Simulation summary

We ran r²SCAN on an O atom (bonded to 3 In; 3.92 Å from the defect) at an O vacancy (charge 0; the missing O was bonded to 4 In; nearest metals In at 2.0 Å, In at 2.2 Å, In at 2.5 Å, In at 2.5 Å and In at 3.4 Å) in amorphous In2O3 (remark: not checked against measurements; a learned potential made the glass; it may ionize in a larger cell; with the core hole its sign may differ) and found that its initial-state O 1s core-level shift (CLS) from the mean O binding energy in the defect-free film is -0.19 eV and its initial-state O 1s core-level binding energy shift relative to the same atom in the defect-free structure is 0.02 eV.

We ran harmonic transition-state theory on r2SCAN+rVV10//rev-vdW-DF2 on Rh(cyclo[CCHCHCHCH])(cod)* → Rh(cod)* + cyclo[CCHCHCHCH]* on Rh(111) (cod: 1,5-cyclooctadiene) (remark: the same calculation in rev-vdW-DF2 missed its lab check on barriers; an adsorbate's ring lies on the surface, and has nearly left its metal; the slab's lower magnetic state isn't used) and found that its base-10 logarithm of the forward reaction rate constant in s⁻¹ at 200 °C is 5.5, its base-10 logarithm of the forward reaction rate constant in s⁻¹ at 300 °C is 6.8 and its base-10 logarithm of the forward reaction rate constant in s⁻¹ at 400 °C is 7.7.

When the Ca–W complex (Ca_Hf–W_Hf) in monoclinic hafnia (P21/c) (charge -2, spin 1, about C1 symmetry, nucleus: O with 2 Hf at 2.04 to 2.09 Å and 1 W at 2.07 Å, 2.07 Å from the atom with the most spin) is calculated with PBEsol on HSE06 geometries, the ¹⁷O A_iso is 3.06 MHz, the ¹⁷O anisotropic HFCC A_aniso (A∥ = A_iso + 2A_aniso) is -2.44 MHz, the ¹⁷O quadrupolar coupling constant C_Q is -2.72 MHz and the site spin magnetisation (Voronoi-cell integration) is 0.086 electrons.

We ran optB88-vdW//rev-vdW-DF2 on CH3CH2OH adsorbed on Mo(110) precovered with 1.7 C6H6 per nm² (1.75 nm² cell) (remark: the same calculation in rev-vdW-DF2 missed its lab check on clean surfaces; the clean surface's cell may differ in width) and found that its ΔE_ads relative to the clean surface (positive = weaker adsorption) is 0.15 eV.

We ran r2SCAN+rVV10//rev-vdW-DF2 on the reaction Ir(acac)(CO)2* → Ir(acac)(CO)* + CO* on Ir(211) precovered with 1.6 acac per nm² (1.82 nm² cell, acac: acetylacetonate) (remark: the same calculation in rev-vdW-DF2 missed its lab check on clean surfaces' barriers; the layer rearranges into a higher form than its reference, and a lower one may exist; the layer has a lower arrangement that the search missed; the search may have missed a lower arrangement of the layer) and found that its activation energy from the adsorbed reactant is 0.01 eV.

When a Zn atom (bonded to 3 O and 1 H; to 4 O without the defect; 2.06 Å from the defect) at an O vacancy holding two H (charge +2; as one H on metal and a hydroxyl; the missing O was bonded to 1 Ga and 2 Zn; nearest metals Ga at 1.7 Å, Zn at 2.1 Å, Zn at 2.1 Å, Zn at 2.9 Å and Zn at 3.8 Å) in gallium zinc oxide (amorphous, 1 Ga per 1 Zn) is calculated with LAK on r2SCAN geometries (remark: such values missed their lab check; a learned potential made the glass), the ⁶⁷Zn quadrupolar coupling constant C_Q is 39.4 MHz.

When an O atom (bonded to 2 In and 2 Zn; to 2 In and 1 Zn without the defect; 2.51 Å from the defect) at an O vacancy holding two H (charge 0; as two H on metals; the missing O was bonded to 2 In and 2 Zn; nearest metals In at 2.1 Å, Zn at 2.3 Å, In at 2.4 Å, Zn at 2.6 Å and Zn at 3.7 Å) in a-InGaZnO (In:Ga:Zn = 5:1:3) is calculated with LAK on r2SCAN geometries (remark: such values missed their lab check; a learned potential made the glass), the ¹⁷O NMR quadrupolar coupling parameter C_Q is 2.34 MHz.

We ran HSE06 on La-site Sn in hexagonal lanthana (spin-polarized, total moment 1 μB at charge state -2 and 0 μB at charge state -3) (remark: one charge is never the lowest (negative U); the same atoms are lower as another defect; such barriers missed their lab check, and real ones can be far lower) and found that its classical electron-capture energy barrier from the crossing of the configuration-coordinate curves, initial charge -2 is 0.00 eV and its Marcus barrier for electron capture in charge state -2 is 0.00 eV.

We ran HSE06 on an unbroken Si-O bond near the Si4O5N2-on-Si(001) interface (1.4 Å into the amorphous Si4O5N2 from interface 1, total charge 0, reaction: among the atoms of Si-O + HF, a step that breaks F-H and forms Si-F and O-H) (remark: one path at one site in one model; a more direct path may be much lower; not checked against measurements) and found that its apparent activation energy relative to the separated neutral site and gas-phase HF is 1.53 eV.

We ran G0W0@ωB97X-D3(BJ)//ωB97X-D3(BJ) on gaseous Co(CO)2(NO)(CNMe) (name: dicarbonyl(methyl isocyanide)(nitrosyl)cobalt) (remark: not checked against measurements; spin-contaminated) and found that its ionization energy of occupied level 1, counted from the highest, degenerate levels grouped is 7.5 eV, its ionization energy of occupied level 2, counted from the highest, degenerate levels grouped is 7.6 eV, its ionization energy of occupied level 3, counted from the highest, degenerate levels grouped is 7.7 eV, its ionization energy of occupied level 4, counted from the highest, degenerate levels grouped is 8.3 eV, its ionization energy of occupied level 5, counted from the highest, degenerate levels grouped is 8.4 eV and its ionization energy of occupied level 6, counted from the highest, degenerate levels grouped is 9.3 eV.

We ran HSE06 on an interstitial C atom in ordered Ga0.5Al0.5Sb (P-4m2) (alloy with an ordered atomic arrangement) (remark: a lower state may be missing; spin-orbit coupling matters here, and is left out; a charge may not be stable; this method missed its lab check) and found that its (+/0) level relative to the valence band maximum is 0.11 eV, its (+/0) level's depth below the conduction band minimum is 0.98 eV, its (0/-) level relative to the valence band maximum is 0.83 eV and its (0/-) level's depth below the conduction band minimum is 0.27 eV.

When nickel at the symmetric [-111] tilt boundary Σ7 (321) of fcc copper (on Cu sites, solute coverage 4.18 atoms/nm²) is calculated with r²SCAN (remark: the solute's site lies off the boundary plane), the smallest distance between an nickel atom and any copper atom is 2.47 Å, the Bader charge on the nickel solute is -0.09 e and the solute-induced expansion normal to the boundary (relative to the clean boundary) is -0.05 Å.

We ran ωB97X-D3(BJ) on gaseous Pt(CH2CHCH2)2(C2H5)I and found that its μ is 5.75 D.

When a C atom (bonded to 1 C at 1.50 Å and 3 Si at 1.92 to 1.98 Å; bonded to the added C; 1.4 Å into the 4H-SiC from the interface) at C on Si's site (charge +1; spin moment 1 μB; 2.3 Å into the 4H-SiC from the interface) in a stack of SiO2 on 4H-SiC(1-100) is calculated with PBEsol ΔSCF on HSE06 geometries (remark: atoms' shifts narrowly missed their lab check; one small model of the interface; the mean of any spin-split line), the C 1s binding energy shift with respect to the average in the interior of defect-free 4H-SiC is 1.37 eV.

We ran LAK ΔSCF on r2SCAN geometries on an O atom (of a hydroxyl; neighbours In at 2.28 Å (which has 6 O), In at 2.41 Å (6 O), In at 2.48 Å (6 O); H at 0.965 Å; 0.97 Å from the defect) at interstitial H (charge +1; as a hydroxyl; nearest metals In at 2.7 Å, Zn at 2.7 Å, Zn at 2.8 Å, In at 2.8 Å and In at 2.9 Å) in amorphous In-Ga-Zn oxide (In:Ga:Zn = 4:1:1) (remark: a learned potential made the glass; without the cell's charged background, about 0.2 eV higher per unit of positive charge) and found that its O 1s binding energy relative to the average for oxygen in the defect-free film is 1.81 eV.

When an O atom (bonded to 4 In; 3.82 Å from the defect) at an O vacancy (charge 0; the missing O was bonded to 4 In; nearest metals In at 1.8 Å, In at 2.0 Å, In at 2.4 Å, In at 2.7 Å and In at 3.9 Å) in a-InGaZnO (In:Ga:Zn = 10:1:1) is calculated with HSE06 on r2SCAN geometries (remark: such values missed their lab check; a learned potential made the glass), the ¹⁷O NMR quadrupolar coupling parameter C_Q is 1.22 MHz.